Task: estimate the GGA-PBEsol result for a (112̄0)-oriented surface of BiYO₃ (P3m1) (7.5 Å slab).
Answer: electron affinity χ 1.79 eV